| Crystal | Space group | System | Functional | Remark | Result | observed |
|---|---|---|---|---|---|---|
| HfW3S4O4 | Cmmm | - | DFT-LDA | - | D(E) averaged from about 0.4 eV below to about 0.4 eV above EF 0.411 states/eV per atom | - |
| NaAu2 | Fd-3m | -1% biaxial strain in the (001) plane | GGA-PBEsol | doubtful: it includes the strain energy of another functional's geometry | E(ε) − E(0) -2.992 meV atom⁻¹ | - |
| vanadium(IV) sulfide | - | two-dimensional crystal, with the lattice vectors of WS2 | GGA-PBE | - | highest spin moment of any atom 0.903 μ_B | - |
| BaSrPCl | P4/mmm | - | PET-OMat-S (machine-learned potential) | - | ΔEf -1.65 eV atom⁻¹ | - |
| Cs2PbMgBr6 | Pmm2 | - | SevenNet-l3i5 (machine-learned potential) | - | lowest zone-centre optic mode frequency (negative when imaginary) -106.5 cm^-1 | - |
| ReSSe | - | two-dimensional crystal | GGA-PBEsol | - | workfunction 4.44 eV | - |
| Si7C6Ge | R3m | at 1 GPa | r2SCAN+rVV10 | - | unit cell dimension a 3.048 angstrom; mean NN distance 1.915 angstrom; minimum distance from Ge to its nearest neighbors 2.483 angstrom; maximum first-shell bond length around germanium 2.483 angstrom | - |
| CoNi2Cu2 | R-3m, No. 166 | -0.5% biaxial strain parallel to (10-10) | GGA-PBEsol | - | net magnetization 0.51 μ_B/atom | - |
| FeNi2O4 | Fd-3m, No. 227 | - | GGA-PBEsol | doubtful | D(E) averaged from about 0.4 eV below to about 0.4 eV above EF 0.755 states/eV per atom | - |
| 3C-SiC | F-43m | -0.5% uniaxial strain along [001] | GW (G0W0 from LDA) | - | computed lowest direct bandgap 5.617 eV | unstrained SiC (3C, F-43m): smallest direct gap = 6.0 eV (298 K) |
| MnFeCo2Ni4 | Pmm2, No. 25 | [100] axis strained uniaxially by +2% | GGA-PBE | - | D(E) averaged from about 0.2 eV below to about 0.2 eV above EF 0.937 states/eV per atom; spin polarization ratio near the Fermi energy -33.66 %; highest spin moment of any atom 3.090 μ_B; E(ε) − E(0) 1.813 meV atom⁻¹; stress along the uniaxial loading direction (positive for tension) 3.005 GPa | - |
| CaIn2ZrO6 | R32, No. 155 | with the lattice vectors of PbIn2ZrO6 | HSE06@PBE | - | computed lowest direct bandgap 4.059 eV | - |